{"compound": "Sn3O5Te", "space_group": "P-1, #2", "method": "r²SCAN+rVV10", "volume [Å³/atom]": 16.1}
{"compound": "InSn3Sb", "space_group": "Imm2, #44", "method": "r²SCAN+rVV10", "volume [Å³/atom]": 34.9}
{"compound": "Zr6MnRu3Ga2O2", "space_group": "R-3m", "method": "DFT-PBEsol", "volume [Å³/atom]": 15.1}
{"compound": "half-Heusler TiPdSb", "method": "DFT (r2SCAN)", "volume [Å³/atom]": 20.1}
{"compound": "MnGeTeO6", "space_group": "P321, #150", "method": "r²SCAN+U+rVV10", "volume [Å³/atom]": 10.8}
{"compound": "La2YGaO6", "space_group": "R-3, #148", "method": "DFT (r2SCAN)", "volume [Å³/atom]": 13.5}
{"compound": "In2GeSe2", "space_group": "P2_1/m, #11", "method": "r²SCAN+rVV10", "volume [Å³/atom]": 25.4}
{"compound": "LiMnPd2", "space_group": "P-6m2", "method": "DFT (r2SCAN)", "volume [Å³/atom]": 14.6}
{"compound": "Ti6CuGa", "space_group": "F4_132, #210", "method": "DFT (r2SCAN)", "volume [Å³/atom]": 15.7}
{"compound": "Fe14O19(OH)4·H2O", "space_group": "C2, #5", "method": "r²SCAN+U+rVV10", "volume [Å³/atom]": 9.1}
{"compound": "Au2Al3Si5", "space_group": "P2_1/m, #11", "method": "DFT (r2SCAN)", "volume [Å³/atom]": 19.3}
{"compound": "ScCrTaO7", "space_group": "P2_1, #4", "method": "r²SCAN+rVV10", "volume [Å³/atom]": 13.1}
{"compound": "AuGa3O6", "space_group": "P2/m, #10", "method": "hybrid DFT (HSE06)", "volume [Å³/atom]": 12.9}
{"compound": "Ga2SiN3", "space_group": "Pmn21", "method": "DFT (r2SCAN)", "volume [Å³/atom]": 11.6}
{"compound": "Ta3N2", "space_group": "C2/m, #12", "method": "DFT (r2SCAN)", "volume [Å³/atom]": 12.2}
{"compound": "Zr3CoZn", "space_group": "P4mm, #99", "method": "DFT (r2SCAN)", "volume [Å³/atom]": 18.7}
{"compound": "MoO (molybdenum(II) oxide)", "space_group": "P-1, #2", "method": "DFT (r2SCAN)", "volume [Å³/atom]": 12.1}
{"compound": "Ni3O4", "space_group": "C2/m, #12", "method": "r²SCAN+U", "volume [Å³/atom]": 9.8}
{"compound": "YRuO4(O2)Cl", "space_group": "P-1", "method": "r²SCAN+rVV10", "volume [Å³/atom]": 16.4}
{"compound": "MgHg3O4", "space_group": "C2", "method": "r²SCAN+rVV10", "volume [Å³/atom]": 14.4}
{"compound": "MnTiO2", "space_group": "I4_1/amd, #141", "method": "r²SCAN+U", "volume [Å³/atom]": 10.8}
{"compound": "BiAl3Te6", "space_group": "P1, #1", "method": "r²SCAN+rVV10", "volume [Å³/atom]": 32.8}
{"compound": "HfGe2N4", "space_group": "Pnma, #62", "method": "DFT (r2SCAN)", "volume [Å³/atom]": 12.3}
{"compound": "Ru2SiO7", "space_group": "C2221", "method": "r²SCAN+rVV10", "volume [Å³/atom]": 11.2}
{"compound": "NiW2O7", "space_group": "C2/c", "method": "r²SCAN+U+rVV10", "volume [Å³/atom]": 11.2}
{"compound": "Cu2GeO5", "space_group": "P1, #1", "method": "DFT (r2SCAN)", "volume [Å³/atom]": 12.6}
{"compound": "Mn5CP2", "space_group": "Pbam, #55", "system": "without spin polarization", "method": "r²SCAN+rVV10", "volume [Å³/atom]": 9.9}
{"compound": "K2Zn7Po4", "space_group": "P2/m, #10", "system": "without spin polarization", "method": "DFT (r2SCAN)", "volume [Å³/atom]": 27.9}
{"compound": "Ni2TiSiO6", "space_group": "P-1, #2", "method": "r²SCAN+U", "volume [Å³/atom]": 10.2}
{"compound": "Fe6Al9Ge", "space_group": "P4mm, #99", "method": "DFT-PBEsol", "volume [Å³/atom]": 12.2}
{"compound": "Cu4MoO5", "space_group": "C2/m, #12", "method": "DFT (r2SCAN)", "volume [Å³/atom]": 13.1}
{"compound": "K23Zr12ClO36", "space_group": "P1, #1", "method": "hybrid DFT (HSE06)", "volume [Å³/atom]": 18.1}